Calculated properties

## HfO2(-111) (monoclinic, hydroxylated, 2.3 terminal OH + 2.3 bridging OH + 2.3 H2O per nm²), C atom (in C5H7O2; bonded to 3 H and C; C-C 1.50 Å) of reacted acetylacetone (enol) (split into C5H7O2 (on Hf) and H (on O)), coverage = 0.76/nm2
r2SCAN ΔSCF on r2SCAN+rVV10 geometries results
remark: not checked against measurements; other products may be lower
ΔBE(C 1s) vs. C bonded to 3 H and C in Hacac(g) (heavy neighbor at 1.49 Å): -0.87 eV
initial-state part of the C 1s shift (relative to C bonded to 3 H and C in gaseous Hacac, 1.49 Å from its heavy neighbour): 0.07 eV
final-state (screening) part of the C 1s shift (relative to C bonded to 3 H and C in gaseous Hacac, 1.49 Å from its heavy neighbour): -0.94 eV

## amorphous In-Zn oxide (In:Zn = 1:1), O atom (of a hydroxyl; neighbours Zn at 2.03 Å (which has 4 O), In at 2.22 Å (6 O), In at 2.41 Å (5 O); H at 0.980 Å; 0.98 Å from the defect) at interstitial H (charge +1; as a hydroxyl; nearest metals In at 2.4 Å, Zn at 2.4 Å, In at 2.7 Å, Zn at 2.7 Å and In at 2.7 Å)
HSE06 on r2SCAN geometries results
remark: such values missed their lab check; a learned potential made the glass
¹⁷O QCC (C_Q): -4.72 MHz
EFG tensor asymmetry: 0.36

## the reaction CHC(O)CC(O)O* → CC(O)CC(O)O* + H* on Ir(100)
optB88-vdW//rev-vdW-DF2 results
remark: not checked against measurements
reaction energy for separately adsorbed reactants and products: 0.29 eV

## wurtzite GaN [P63mc, #186], Sc_Ga–N_i complex, charge -1, atom: N with 1 N at 1.45 Å, 2 Ga at 1.80 to 2.17 Å and 1 Sc at 1.99 Å, part of the defect
DFT (r2SCAN) results
ground-state Bader charge of N: -1.13 e
Bader charge difference Δq of N (defective minus pristine crystal): 0.48 e

## intermediate of the gas-phase ligand exchange In(CH3)3 + Al(N(CH3)2)3 → In(N(CH3)2)(CH3)2 + Al(N(CH3)2)2(CH3), spin singlet, original and newly formed bonds coexisting
PW6B95-D3(BJ)//ωB97X-D3(BJ) results
remark: not checked against measurements
relative enthalpy ΔH at 298 K (isolated reactants taken as zero): -98.9 kJ/mol

## ZrO2 with the monoclinic P21/c structure, Ga acceptors on 6.25% of the cation sublattice, O-site vacancies (1.56%) providing charge compensation, epitaxial constraint: polar phase (111), biaxial strain +3%, orientation of lowest energy for this phase, 1 SQS, Zr30Ga2O63
r2SCAN+rVV10 results
remark: not checked against measurements; the polar phase is strongly distorted
ΔE relative to the polar Pca2_1 film: -16.6 meV per formula unit

## amorphous indium gallium zinc oxide with an atomic ratio of In:Ga:Zn = 2:1:1, In atom (bonded to 5 O; 3.65 Å from the defect) at an O vacancy with one H 2.3 Å away (charge -1; as H on metal; the missing O was bonded to 1 In and 2 Ga; the metals nearest to the vacant site are Ga at 1.7 Å, In at 1.7 Å, Ga at 2.2 Å, Zn at 3.2 Å and In at 3.2 Å)
HSE06 on r2SCAN geometries results
remark: such values missed their lab check, which had only other elements; a learned potential made the glass; it may ionize in a larger cell; metals trap two of the electrons, and in HSE06 such forms are almost never as stable as charge +1
C_Q(¹¹⁵In): -363 MHz

## glassy GeS2, one Ne atom, most favorable site in one cell, center to nearest glass atom 3.21 Å before insertion, shortest contact after insertion 3.21 Å for Ne–S
rev-vdW-DF2 on r2SCAN+rVV10 geometries results
remark: not checked against measurements; a learned potential made the glass
solution energy (relative to the free gas, negative if bound): -0.08 eV

## reaction hfac* → CF3CCHC(CF3)O* + O* on Al/Cu-terminated θ-CuAl2(101), hfac: hexafluoroacetylacetonate
harmonic transition-state theory on RPBE//rev-vdW-DF2 results
remark: further bonds break past the saddle
lg(k_rev/s⁻¹) at 300 °C, site-normalised, unit coverages: -5.7

## Ni at a (10-13)[1-210] STGB in hcp Ru, Ru-site substitution, solute areal density 2.25 nm⁻²
PBEsol + Landauer transport results
remark: the same calculation in r2SCAN missed its lab check on pure metals' clean boundaries; may not be converged
ΔRA relative to the clean boundary: 0.046 fΩ m²
RA: 0.366 fΩ m²
average reflection probability R: 39.0 %
G/A (Landauer): 1.066 ×10¹⁵ S/m²

## [Ba(C6H4O2)(H2O)6] (solvent: water), distorted dodecahedral, singlet, ligand bound by 2 phenolic O; ligand, in any protonation state: catecholate
ωB97M-V/SMD//B3LYP-D4 with no outer waters results
ε_HOMO: -6.914 eV
LUMO energy level (E_LUMO, potentially a diffuse state): 0.335 eV
solvation free energy (continuum model): -242.5 kJ/mol
magnitude of the dipole moment: 22.03 D

## (101) face of α-cristobalite SiO2 carrying 4.9 NH2 per nm², etch step (*O)3SiF + H2O(g) → (*O)2SiF(OH) + *OH (H2O breaking the Si-O back bond), in-plane cell area of 1.63 nm²
HSE06-D3(BJ)//r2SCAN+rVV10 results
remark: r2SCAN+rVV10 missed its lab check on barriers; the surface is metastable, as it has a lower form
activation energy from the adsorbed state: 1.49 eV
transition-state energy relative to the separated reactants: 0.99 eV
Ea,rev: 1.11 eV

## amorphous indium-gallium oxide (2:1 In:Ga), O atom (neighbours Ga at 1.98 Å (which has 4 O), Ga at 2.16 Å (6 O), In at 2.19 Å (6 O), In at 2.24 Å (5 O); 2.29 Å from the defect) at an O vacancy holding one H (charge +1; as H on metal; the missing O was bonded to 1 In and 2 Ga; nearest metals Ga at 1.8 Å, Ga at 2.0 Å, In at 2.6 Å, In at 3.3 Å and In at 3.3 Å)
DFT (r2SCAN) results
remark: such values missed their lab check; a learned potential made the glass
¹⁷O QCC (C_Q): 1.48 MHz
EFG tensor asymmetry: 0.65

## W [Pm-3n, #223], point defect Si_W, most favorable crystallographically distinct site
RPBE on r2SCAN geometries results
remark: not checked against measurements
heat of solution of Si from bulk silicon: 0.21 eV

## Cu [Fm-3m, #225], pair of substitutional vanadium (replacing copper) and interstitial nitrogen atoms, separated by 4.08 Å, 1 host atom adjacent to both, 6 Cu around N, 108-site supercell
DFT (r2SCAN) results
remark: not checked against measurements; may not be converged with the k-mesh
binding energy (positive for attraction): 0.020 eV

## RhAl [Pm-3m, #221], one I atom captured by the Rh monovacancy
PBEsol on rescaled r2SCAN geometries results
remark: not checked against measurements; the small cell strains the interstitial, raising its energy
log10 of the vacancy concentration per host atom required to trap 50% of the I at 100 °C: -86.4
log10 of the vacancy concentration per host atom required to trap 50% of the I at 400 °C: -47.8
log10 of the vacancy concentration per host atom required to trap 50% of the I at 800 °C: -29.9

## adsorbed SiH4 on the silicon-terminated (111) surface of C54-phase TiSi2 already bearing 6.6 iodine adatoms per square nanometer, A = 1.36 nm²
optB88-vdW//rev-vdW-DF2 results
remark: the same calculation in rev-vdW-DF2 missed its lab check on clean surfaces; the surface itself rearranges; an adsorbed state may be short-lived; a pose with a barely broken bond is lower
E_ads − E_ads(clean surface), positive if weaker: -0.02 eV

## the aqueous cleavage of the Si-Si bond of SiF3-SiF3 (a cluster model of silicon) by HF2⁻, 3 further explicit waters, etchant at 1 mol/L, associative path
ωB97M-V/SMD//B3LYP-D4 results
remark: this method missed its lab check
ΔEel(separated reactants → reactant complex): -81.6 kJ/mol
ΔE_elec of the first intermediate (adduct) vs. separated reactants: -125.4 kJ/mol
electronic energy of the second transition state relative to the separated reactants (Si-F forms and 2 H transfers): -121.4 kJ/mol
electronic energy of the second intermediate (adduct) relative to the isolated reactants: -159.7 kJ/mol
electronic energy of the third transition state relative to the separated reactants (Si-Si breaks): -118.2 kJ/mol
electronic energy of the third intermediate relative to the separated reactants, with the bond broken and a new group on the center: -128.7 kJ/mol

## a Ga vacancy near the interface of HfO2 on GaN(0001), 0.9 Å into the GaN from interface 1, the Ga face, (0001), of GaN against HfO2, at a site bonded to 3 N + 1 O
hybrid DFT (HSE06) results
remark: one site in one model; the defect moves or rebonds away from this site; this method missed its lab check
A_iso(14N) of the atom with the highest spin population, q = +1: 26.3 MHz

## amorphous In-Zn oxide (In:Zn = 2:1), Zn atom (with a share of the trapped electrons; neighbours O at 1.94, 1.94 and 2.29 Å; nearest metal In at 2.72 Å; 2.82 Å from the defect) at an O vacancy holding one H (charge -1; as H on metal; the missing O was bonded to 4 In; nearest metals In at 1.7 Å, In at 2.4 Å, In at 2.5 Å, In at 2.5 Å and Zn at 2.8 Å)
HSE06 on r2SCAN geometries results
remark: such values missed their lab check; a learned potential made the glass; it may ionize in a larger cell; metals trap two of the electrons, and in HSE06 such forms are almost never as stable as charge +1; includes a lasting rearrangement of the glass
⁶⁷Zn NQCC (C_Q): 30.4 MHz
EFG tensor asymmetry: 0.20

## ScAl [Pm-3m, #221], vacancy-assisted Cu migration, substitutional on the Al site, paired with V_Al
RPBE on r2SCAN geometries results
remark: not checked against measurements
solute–vacancy binding energy (positive = attractive): -0.06 eV

## amorphous indium-zinc oxide (1:5 In:Zn), Zn atom (with a share of the trapped electrons; neighbours O at 1.95, 2.02 and 2.02 Å; nearest metal In at 2.55 Å; 4.16 Å from the defect) at interstitial H (charge -1; as a hydroxyl; nearest metals Zn at 2.4 Å, Zn at 2.4 Å, Zn at 2.7 Å, Zn at 2.7 Å and Zn at 3.0 Å)
DFT (r2SCAN) results
remark: not checked against measurements; a learned potential made the glass; it may ionize in a larger cell; metals trap two of the electrons, and in HSE06 such forms are almost never as stable as charge +1; includes a lasting rearrangement of the glass; without the cell's charged background, about 0.2 eV higher per unit of positive charge; with the core hole its sign may differ
initial-state chemical shift of the Zn 1s binding energy from its mean in the defect-free film: 0.66 eV
initial-state Zn 1s core-level binding energy shift relative to the same atom in the defect-free structure: 0.58 eV

## first-formed intermediate of the etch step in which aqueous HF2⁻ breaks the Si-N linkage of the silicon nitride model compound SiF3-N(SiH3)2, 2 further explicit waters, etchant at 1 mol/L, associative path; at this point: adduct
ωB97M-V/SMD//B3LYP-D4 results
Si–N(leaving group) Wiberg bond index: 0.74
IAO charge on the central Si atom: 1.99 e
leaving-nitrogen IAO charge: -1.33 e

## CH3NH* → CH2NH* + H* on Al/Cu-terminated η2-CuAl(001) (axes b < c < a)
harmonic transition-state theory on r2SCAN+rVV10//rev-vdW-DF2 results
remark: the same calculation in rev-vdW-DF2 missed its lab check on barriers; the saddle is mainly another motion than the bond's breaking
log10 k_fwd (s⁻¹) at 200 °C: 0.1
log10 k_fwd (s⁻¹) at 300 °C: 2.4
log10 k_fwd (s⁻¹) at 400 °C: 4.0
lg(k_rev/s⁻¹) at 300 °C, site-normalised, unit coverages: 5.7

## 4H-SiC (P63mc) doped with oxygen to 1.3×10²¹ cm⁻³ (2.78% of the carbon sites), neutral dopant in a periodic supercell, quasi-cubic site with 4 Si neighbors, undoped r2SCAN lattice parameters, Cs site symmetry, without SOC
TASK on r2SCAN geometries results
remark: not checked against measurements; another form is close in energy, and other methods may prefer it; one dopant per cell can't show mixed charge states
number of delocalized host-band carriers per dopant atom: 0.00

## amorphous indium-gallium oxide (1:5 In:Ga), O atom (neighbours Ga at 1.85 Å (which has 5 O), Ga at 1.87 Å (4 O), In at 2.16 Å (5 O)), non-defective cell, melt-quench realization 6, spectrum broadened by 1 eV, photon energies calibrated using the experimental ZnO peak
r2SCAN with a full core hole results
remark: such values missed their lab check; a learned potential made the glass
X-ray absorption onset E_onset at the O K edge (0.25 Mb criterion): 532.94 eV
centre of gravity of the oxygen K-edge X-ray absorption spectrum over 528–548 eV: 538.69 eV
energy position of peak 1 of 4 in the O K-edge X-ray absorption near-edge structure: 534.6 eV
O K-edge XAS peak position (peak 2 of 4): 537.0 eV
photon energy at the 3rd of 4 O K-edge absorption maxima: 540.9 eV
energy of the 4th of 4 peaks in the oxygen K-edge X-ray absorption spectrum: 545.3 eV

## the reactant complex of the gas-phase protolysis Al(CH3)2Cl + CH3SH → Al(CH3S)(CH3)2 + HCl, singlet
ωB97X-D3(BJ) results
H–Cl separation for the bond created by the reaction: 3.23 Å
H-Cl Mayer bond order (bond formed by the reaction): 0.00

## amorphous HfO2 with one added Fe atom, q = +1, ensemble mean over amorphous models, lowest-energy site in each
DFT (r2SCAN) results
remark: a learned potential made the glass
QB(Fe): 0.96 e
net magnetic moment (spin): 3 μ_B

## O_i in a-In-Zn-O (In:Zn = 5:1), where at net charge 0 the defect is a peroxide dumbbell, its two O ends bound to In at 2.12/2.19 Å and 2.18/2.42 Å respectively
HISS results
remark: a learned potential made the glass; not checked against measurements, and a related check on crystals missed; a single hole may be bound too weakly; one site in one model
double acceptor level (−/2−) below Ec: 1.54 eV
double acceptor level (−/2−) above Ev: 1.33 eV

## reaction ZrCpCl2* + AlH3Cl* → ZrHCpCl2* + AlH2Cl* on Al-terminated D023-ZrAl3(110)
rev-vdW-DF2 results
remark: this method puts whole depositions too far uphill
reaction energy for separately adsorbed reactants and products: -0.48 eV

## GeAsSe [Pnna, #52], point defect Si_i
r2SCAN+rVV10 results
nearest-neighbor Si-Se distance (charge state -1): 2.15 Å
nearest-neighbor Si-Se distance (charge state -2): 2.16 Å

## reduced-density amorphous InGaZnO4 (ρ = 4.75 g cm⁻³), nearest metal to an H on metal at an O vacancy holding one H (charge -1; with two electrons trapped on metals)
HSE06 ΔSCF on r2SCAN geometries results
remark: not checked against measurements; a learned potential made the glass; some sites may ionize in a larger cell; most sites are probably less stable than at charge +1
site-to-site variation (1σ) in the Zn 2p core-level shift across the 5 sites where the atom in question is Zn: 0.45 eV